DFT results

PBEsol+SOC predicts that the Re_Nb defect in Ba3SrNb2O9 (space group P-3m1) (25% Re substitution) (remark: doubtful: the moment doesn't fit the electron count, so bands are partly filled on this k-mesh) has a net spin magnetization integrated over the cell of 1.877 μB, a maximum local spin moment of 1.172 μB and a largest single-atom μ_orb (magnitude) of 0.231 μB. hybrid DFT (HSE06) gives the (100) surface plane of Ba2ThS6 (space group P4_2/nmc) (slab thickness = 5.5 Å) an average distance from each atom to its closest neighbor of 2.517 angstrom, a geometric slab thickness excluding atomic radii of 4.305 angstrom and a shortest interatomic contact of 2.083 angstrom.